First-principles data

LDA predicts that ZrNi$_{2}$P$_{2}$ (No. 139) ((100)-plane biaxial strain: +0.5%) has a calculated electronic band gap of 0.00 eV. HSE predicts that Pb$_{2}$OFBr (No. 67) has an enthalpy of formation of -1.54 eV per atom. GGA-PBEsol predicts that HfNb$_{2}$CN$_{2}$ (No. 107) has an ab-plane ρ × λ of 5.545 10⁻¹⁶ Ω m², a ρλ figure of merit for c-axis transport of 78.54 10⁻¹⁶ Ω m², a ν$_{VRH}$ of 0.261, a polycrystalline longitudinal sound velocity of 7.184 km s⁻¹, a transverse elastic wave velocity in the polycrystal of 4.085 km s⁻¹ and a Debye temperature from elastic constants of 606.9 K. PET-OMat-S (machine-learned potential) predicts that RuRhPt2Al4 (P4mm) has a cell volume per atom of 14.1 Å³ per atom. PBEsol+DMFT gives TaV$_{2}$Si$_{6}$ (No. 21) a max. long-lived d moment (PM state) of 0.201 μ_B, a highest instantaneous on-site magnetic moment of the d electrons of 1.838 μ_B and a mass enhancement m*/m of 1.161. HSE predicts that MgAg$_{6}$Al (No. 187) (remark: doubtful: it includes the strain energy of another functional's geometry) has an enthalpy of formation of -0.10 eV per atom. MACE-MPA-0 (machine-learned potential) gives Hf$_{2}$AlSi$_{2}$ (No. 71) a polycrystalline shear modulus in the Voigt-Reuss-Hill approximation of 86.86 GPa, an isotropic Young's modulus in the Voigt–Reuss–Hill (VRH) scheme of 217.0 GPa, a ν$_{VRH}$ of 0.249, a polycrystalline longitudinal sound velocity of 5.421 km s⁻¹, a transverse elastic wave velocity in the polycrystal of 3.134 km s⁻¹ and a Debye temperature from elastic constants of 406.6 K. PET-OMat-S (machine-learned potential) predicts that GaGeSb$_{2}$ (No. 166) has a polycrystalline shear modulus in the Voigt-Reuss-Hill approximation of 17.39 GPa, an isotropic Young's modulus in the Voigt–Reuss–Hill (VRH) scheme of 47.88 GPa, a C11 of 86.68 GPa, a C12 of 46.31 GPa, a C13 of 60.25 GPa and a C33 of 76.15 GPa. optB88-vdW gives Hf2WPd (Cmmm) a N(E) within ~0.4 eV of E$_{F}$ of 0.695 states/eV per atom. MACE-MPA-0 (machine-learned potential) gives K$_{3}$ScNb$_{2}$O$_{8}$ (No. 164) a lowest optical-branch frequency at the BZ center (negative for an imaginary mode) of 31.74 cm^-1. GGA-PBEsol gives TiNbMn$_{2}$ (No. 123) a lowest optical-branch frequency at the BZ center (negative for an imaginary mode) of 136.1 cm^-1. PBEsol+D3(BJ) gives Be$_{4}$CdZn$_{3}$Te$_{8}$ (No. 156) (remark: doubtful) a CBM effective mass of 0.14 m_e. r²SCAN gives Pd$_{3}$Al$_{2}$ (No. 139) a N(E) within ~0.2 eV of E$_{F}$ of 0.302 states/eV per atom. HSE gives CdMnP (P4/nmm) an enthalpy of formation of -0.20 eV per atom. AM05 gives InPbSb (No. 156) a highest phonon frequency at q = 0 for the cell used in the calculation of 128.3 cm^-1. DD-r2SCANH predicts that InAl$_{2}$Se$_{3}$ (No. 12) (constrained to the InAl$_{2}$Te$_{3}$ lattice) has a calculated smallest valence-to-conduction band gap at the same k-point of 2.406 eV. r²SCAN gives Na$_{2}$ZnSnSeS$_{3}$ (No. 8) a calculated electronic band gap of 1.47 eV. EAM (force field) gives Au$_{3}$Ag$_{4}$ (No. 71) (under uniaxial strain of +2.4% in the [010] direction) a strain-induced change in total energy of 1.557 meV atom⁻¹ and a uniaxial stress (tension positive) of 1.255 GPa. PET-MAD-S 1.6+D3(BJ) (machine-learned potential) predicts that Na$_{3}$TiF$_{7}$ (No. 160) has a bulk modulus of 48 GPa. r²SCAN gives AlB$_{3}$NAs$_{3}$ (No. 6) a cell volume per atom of 14.0 Å³ per atom. EAM (force field) gives Ta$_{2}$W$_{5}$ (No. 166) a cell volume per atom of 16.4 Å³ per atom. HSE predicts that RbK2H2F (#139) (+1.5% (001) biaxial strain) has a calculated electronic band gap of 4.83 eV. SevenNet-l3i5 (machine-learned potential) predicts that MgAu$_{2}$SnTe$_{4}$ (No. 82) has a lowest optical-branch frequency at the BZ center (negative for an imaginary mode) of 24.61 cm^-1. PBEsol+D3+SOC predicts that Ba$_{2}$Mg (No. 139) (constrained to the Ba$_{2}$Al lattice) has a N(E) within ~0.2 eV of E$_{F}$ of 1.369 states/eV per atom and a mean Fermi velocity ⟨v$_{F}$⟩ of 3.118 10⁵ m/s.